Computed values

1. wurtzite AlN with In on 25% of the cation sites, with the dopants filling adjacent basal planes in turn, stress-free, Al36In12N48 cell, uniform polarization reversal through the layered hexagonal structure: DFT (r2SCAN) (remark: not checked against measurements) polarization reversal barrier 393.2 meV per formula unit, E_reversed − E_initial (dopants fixed in place) 0.3 meV per formula unit, P_s = ΔP/2 along the c axis 132.5 μC cm⁻²
2. zinc-blende InP (space group F-43m), W on In's site, charge +1, 2 unpaired electrons, no free-carrier scattering, 1e20 defects/cm³: PBEsol (partly with r2SCAN force constants) + T-matrix and Boltzmann transport (remark: the same calculation in r2SCAN missed its lab check on dopants that give free carriers; leaves out scattering by the defect's spin or reorientation) lattice thermal conductivity at room temperature with defect scattering from the mass difference only 28.5 W/mK
3. gas-phase dissociation nHexNH2⁺ → CH3CH2CH2CH2CH2CHNH2 + H⁺, parent molecule: hexylamine: ωB97M-V//ωB97X-D3(BJ) (remark: not checked against measurements) dissociation energy D_0 8.80 eV
4. TaAs (space group I4₁md, no. 109), free-standing wire, 0.62 nm across and running along [100],, 6 atoms per unit cell, composition Ta₃As₃: RPBE on rescaled r2SCAN geometries (remark: not checked against measurements) energy per atom relative to the bulk crystal at 0 K 0.748 eV atom⁻¹, excess energy per unit nominal surface area at 0 K 1.05 J/m²
5. 4H-SiC (space group P6₃mc, no. 186), Hᵢ-Cl_C pair, 4H polytype, charge -1, spin 1/2, on the hexagonal site of C, about C1 symmetry, nucleus: Si with 4 C at 1.89 to 1.91 Å and 1 Si at 2.64 Å, 2.64 Å from the atom with the most spin: hybrid DFT (HSE06) Voronoi atomic spin population ρ 0.061 electrons, l = 1 component of the spin population in the atom's PAW sphere 0.002 electrons, d contribution to the site's PAW-sphere spin magnetisation 0.016 electrons
6. the reaction Mo(C2H5)* → Mo* + C2H5* on Mo(110): RPBE//rev-vdW-DF2 E_a from the adsorbed reactant 0.23 eV
7. bare anatase TiO2(101), recoil ejection of O from the surface, 10.32 eV O recoil perpendicular to and away from the surface, site 0.64 Å below the outermost atom, 3 O–Ti surface bonds, cell area 1.16 nm², 0 K, one run: r2SCAN molecular dynamics normal component of the O kinetic energy after 59.15 fs 0.93 eV
8. β-Si3N4(0001) with 6.0 NH2 and 6.0 NH per nm², then modified (added HCl: 0.7 per nm²), recoil ejection of Cl from the surface, kick along the outward normal to the Cl atom, which has no covalent bonds to the surface and is outermost, 1.50 nm² cell at 0 K: PBEsol on r2SCAN geometries (remark: not checked against measurements; it's an ion on the surface but leaves neutral, so this includes moving an electron) energy cost of removing a neutral chlorine atom with all atomic positions fixed 5.58 eV
9. single Br_Si defect 2.5 Å beneath the Si-terminated t-WSi₂(112) surface: rev-vdW-DF2 (remark: this method missed its lab check on pure metals; metastable, as a structure with a displaced host atom lies lower) incorporation energy of Br in place of Si (Br supplied by gaseous HBr minus ½ H₂, displaced atom going to crystalline Si) 3.69 eV, E_segr from a like site at 4.4 Å depth to this site (negative if exothermic) -0.17 eV
10. α-Al2O3 (space group R-3c), interstitial Co, charge +3, atom: O with 1 Co at 1.88 Å and 4 Al at 1.90 to 2.15 Å, 1.9 Å from the defect: r2SCAN ΔSCF (remark: such values missed their lab check) O 1s core-level binding energy shift from the defect-free crystal 1.90 eV, initial-state term of ΔE_B(O 1s) (defective minus perfect crystal) 2.49 eV, final-state contribution to the O 1s core-level shift relative to the perfect crystal -0.59 eV
11. hydroxylated m-HfO₂(1̄11) with 2.3 terminal and 2.3 bridging OH groups per nm², gain peak (mostly the bend of CH bonded to two C; the highest in wavenumber of 3 such) in the infrared difference spectrum (after less before, reacting groups only, field normal to the surface, 20 cm-1 line width) of the step OH* + aniline → NHPh* + H2O, slab model with a cell area of 1.3 nm²: r2SCAN+rVV10 (remark: such values missed their lab check in r2SCAN+rVV10; the product may have lower forms) harmonic wavenumber 1511 cm⁻¹
12. amorphous 2:1:1 indium-gallium-zinc oxide, In atom (with a share of the trapped electrons; neighbours O at 2.11, 2.20, 2.32 and 2.56 Å; nearest metal In at 2.90 Å; 4.99 Å from the defect) at an O vacancy holding one H (charge -1; as H on metal; the missing O was bonded to 3 In and 1 Zn; nearest metals Zn at 1.9 Å, In at 2.2 Å, In at 2.2 Å, In at 2.8 Å and Zn at 3.5 Å): HSE06 on r2SCAN geometries (remark: such values missed their lab check, which had only other elements; a learned potential made the glass; it may ionize in a larger cell; metals trap two of the electrons, and in HSE06 such forms are almost never as stable as charge +1) C_Q (e²qQ/h) of ¹¹⁵In -358 MHz, EFG tensor asymmetry 0.52
13. α-quartz SiO₂ (space group P3₂21, no. 154), V_Si-As_Si pair, charge 0, spin 1/2, about C1 symmetry, nucleus: As with 4 O at 1.60 to 1.73 Å, part of the defect, 3.85 Å from the atom with the most spin: hybrid DFT (HSE06) C_Q(⁷⁵As) -130 MHz, asymmetry parameter of the electric-field-gradient (EFG) tensor 0.11, Voronoi atomic spin population ρ 0.000 electrons
14. Sc-doped monoclinic ZrO₂ (P21/c) with Sc on 6.25% of cation sites and charge-compensating vacancies on 1.56% of O sites, in-plane cell vectors of the polar phase's (111) plane scaled by +2% biaxial strain, own orientation of lowest energy, one special quasi-random Zr₃₀Sc₂O₆₃ cell: DFT (PBEsol) (remark: not checked against measurements) energy relative to the polar orthorhombic Pca2_1 film -13.8 meV per formula unit
15. RhH(CO)₂(a) → Rh(CO)₂(a) + H(a) on the Rh(111) facet: optB88-vdW//rev-vdW-DF2 (remark: this method puts whole depositions too far uphill) energy change of the surface reaction, each species adsorbed on its own -0.11 eV
16. substitutional N at the O site in low-density amorphous InGaZnO₄ (ρ = 5.53 g/cm³), site-averaged value: DD-PBE0 (remark: a learned potential made the glass; not checked against measurements, and a related check on crystals missed; the sites that gave a value needn't be typical) reaction energy for filling the oxygen vacancy with ½N₂ (charge state 0 → -1, Fermi level at the CBM, negative if favorable) 0.04 eV, reaction energy for filling the oxygen vacancy with ½N₂ (charge state +2 → -1, Fermi level at the CBM, negative if favorable) -1.24 eV
17. unsupported 5-cation-layer (111) slab cleaved from ferroelectric o-ZrO₂ (Pca21), c as the polar axis, uptake of 1 H₂O per surface in a 46 Å² cell: r2SCAN+rVV10 (remark: not checked against measurements; it may have no barrier to the lower form; only metastable) avg. OH–cation bond length (OH bound to 1 cation, negative polar face) 2.02 angstrom, average net Bader charge of 1-fold cation-coordinated OH at the negative polar surface -0.64 e, mean metal–OH distance for OH bonded to 2 metal atoms at the negative polar face 2.16 angstrom, average Bader charge q_B of OH bridging 2 cations on the negatively polarised face -0.68 e
18. amorphous In-Ga-Zn oxide (In:Ga:Zn = 5:1:6), O atom (bonded to 2 In and 1 Zn at 1.86 to 2.08 Å), defect-free, quenched sample 1: DFT (r2SCAN) (remark: such values missed their lab check; a learned potential made the glass) oxygen-17 quadrupolar coupling C_Q 3.20 MHz, EFG tensor asymmetry 0.54
19. gaseous Ru(CO)4(CNMe)⁻, doublet, in loosely held pieces, anion of: tetracarbonyl(methyl isocyanide)ruthenium: ωB97X-D3(BJ) stockholder (Hirshfeld) charge on Ru 0.07 e, Hirshfeld N_α − N_β for the Ru atom 0.34
20. dissociative electron capture by gaseous MoBr₅ to give MoBr₄⁻ and atomic bromine: B2GP-PLYP-D3(BJ)//ωB97X-D3(BJ) (remark: not checked against measurements) 0 K thermochemical threshold energy -1.11 eV
21. Ru(0001) (clean surface), N atom (bonded to H and 2 Si) of intact adsorbed SiMe3(NHSiMe3), 0.99 nm⁻² coverage: r2SCAN on r2SCAN+rVV10 geometries (remark: at best metastable, as a reacted form is lower) Bader atomic charge q(N) in the electronic ground state -1.97 e, final-state Bader charge of N, including the core-hole charge -1.60 e, extra electrons in the adsorbate's Bader volumes with the core hole relative to the ground state (overestimate of charge transfer) 0.40
22. B2 IrAl (space group Pm3̄m, no. 221), monocrystalline with (111) top facet, current flow along [101̄], zero surface specularity: r2SCAN + a Boltzmann size-effect model (remark: not checked against measurements; its bulk resistivity comes from a calculation that missed its lab check) resistivity of a 5 nm wide square wire at 295 K 59.0 micro-ohm cm, resistivity of a 10 nm wide square wire at 295 K 33.1 micro-ohm cm, resistivity of a 20 nm wide square wire at 295 K 19.3 micro-ohm cm
23. (Zn, Ti)-codoped w-Al₀.₇₅Sc₀.₂₅N with Zn on 8.33% and Ti on 8.33% of cation sites, no applied stress, one SQS realization with cell contents Al₂₈Sc₁₂Ti₄Zn₄N₄₈: DFT-LDA √(C_33^D/ρ) 8.23 km/s
24. I atom transfer from adsorbed AlH(CH₃)₂I to the Al-terminated Al₃Ti(110) surface, leaving AlH(CH₃)₂*: harmonic transition-state theory on rev-vdW-DF2 (remark: this method missed its lab check on barriers; a bond is so stretched that an adsorbate may be little more than its pieces; the path may not begin at the reactant's pose) log10(k_f/s⁻¹) at 200 °C 10.5, log10(k_f/s⁻¹) at 300 °C 10.7, log10(k_f/s⁻¹) at 400 °C 10.9